Calculated properties

amorphous InGaZnO4 (a-InGaZnO4), O atom (bonded to 1 In, 2 Ga and 1 Zn; 3.98 Å from the defect) at interstitial H (charge -1; as a hydroxyl; nearest metals Ga at 2.4 Å, In at 2.6 Å, Ga at 2.7 Å, Zn at 2.8 Å and In at 3.3 Å)
functional: HSE06 on r2SCAN geometries
remark: such values missed their lab check; a learned potential made the glass; it may ionize in a larger cell; metals trap two of the electrons, and in HSE06 such forms are almost never as stable as charge +1
quadrupole coupling C_Q of ¹⁷O: -4.53 MHz